First-principles data

formula & case & theory & remark & result \\
\hline
hydroxylated anatase TiO2(001), with 4.7 terminal OH per nm² & surface Ti atom (bonded to 6 O; 1.5 Å below the adsorbate-free surface's top heavy atom) beside the adsorbed product of the step O-Ti(OMe)3* + H2O → O-Ti(OH)(OMe)2* + MeOH (earlier: Ti(OMe)4 monomer binds at O-H and loses OMe as MeOH), coverage 0.78 per nm² & HSE06 ΔSCF on r2SCAN+rVV10 geometries & its lab check passed, but had no case like this; the real surface's full reconstruction is left out; its calibration, in a metal, may not carry over; the product may have lower forms; less sure for a transition metal in a compound & E$_{B}$(Ti 2p3/2) (adsorbate-free surface E$_{vac}$ = 0, calibrated to one experimental line) 463.83 eV \\
NH$_{2}$/NH-terminated β-Si$_{3}$N$_{4}$(0001) with 6.0 NH$_{2}$ nm⁻² and 6.0 NH nm⁻² & Ti atom (in a molecule with no bond to the surface; bonded to 4 N) of intact adsorbed Ti(NMe2)4, areal coverage of 0.67 per square nanometer & HSE06 ΔSCF on r2SCAN+rVV10 geometries & its lab check passed, but had no case like this; its calibration, in a metal, may not carry over; less sure for a transition metal in a compound & E$_{B}$(Ti 2p3/2) (adsorbate-free surface E$_{vac}$ = 0, calibrated to one experimental line) 460.00 eV \\
clean TiN(100) surface & surface Ti atom (bonded to 5 N, and to Si of the adsorbate; level with the adsorbate-free surface's top heavy atom) beside the adsorbed product of the step Si2H6 → SiH3* + SiH3*, areal coverage of 0.86 per square nanometer & RPBE ΔSCF on r2SCAN+rVV10 geometries & its lab check passed, but had no case like this; its calibration, in a metal, may not carry over; the product may have lower forms & BE(Ti 2p3/2) relative to the Fermi edge with single-line experimental calibration 454.67 eV \\
TiN(111)/orthorhombic Hf$_{0.5}$Zr$_{0.5}$O$_{2}$/TiN(111) stack with 5.6 additional O atoms per nm² & Ti atom (bonded to 5 N at 2.04 to 2.14 Å; 2.2 Å from the defect's centre; 2.3 Å into the electrode from the electrode's outer plane that the polarization points towards) at an N vacancy (3.5 Å into the electrode from the electrode's outer plane that the polarization points towards) in a stack & r2SCAN ΔSCF & atoms' shifts narrowly missed their lab check; one small model of the interface; the oxide has a head-to-head domain wall & Ti 2p3/2 XPS peak position in binding energy (E$_{F}$ = 0, calibrated to one measured peak) 454.87 eV; shift in the titanium 2p binding energy from its average in the interior of the electrode in the structure without the defect -0.28 eV \\